{"compound": "hydroxylated monoclinic HfO2(-111) surface (2.3 terminal OH/nm², 2.3 bridging OH/nm²)", "system": "O atom (bonded to 2 H, and to Hf of the surface; donating an H bond to O) of intact adsorbed H2O, at a coverage of 0.76/nm²", "method": "r²SCAN ΔSCF on r²SCAN+rVV10 geometries", "remark": "not checked against measurements", "O 1s binding energy shift relative to O bonded to 2 H in gas-phase H2O [eV]": -1.45, "initial-state O 1s chemical shift referenced to O bonded to 2 H atoms in the free H2O molecule [eV]": 0.95, "O 1s BE shift due to final-state effects, referenced to O with 2 bonded H neighbors in H2O vapor [eV]": -2.40}
{"compound": "melt-quenched amorphous InGaZnO4 (quench rate 3 K/ps)", "system": "O atom (of a hydroxyl; neighbours Zn at 2.00 Å (which has 5 O), Zn at 2.05 Å (4 O), In at 2.21 Å (5 O); H at 1.001 Å; 1.0 Å from the defect) at interstitial H (charge +1; as a hydroxyl; nearest metals Zn at 2.4 Å, Zn at 2.4 Å, In at 2.5 Å, Ga at 2.6 Å and Ga at 2.9 Å)", "method": "r²SCAN ΔSCF", "remark": "a learned potential made the glass; includes a lasting rearrangement of the glass; without the cell's charged background, about 0.2 eV higher per unit of positive charge", "EB(O 1s) − ⟨EB(O 1s, defect-free film)⟩ [eV]": 1.31}